First-principles data

Formula; Symmetry; Method; Volume [Å3/atom]
YCs2F6; Fm-3m; r2SCAN; 22.1